Computed values

Task: estimate the GGA-PBEsol result for hafnium tungsten carbide (HfWC2) [#123] (with the lattice vectors of HfTaC2).
Answer: bulk modulus B 270 GPa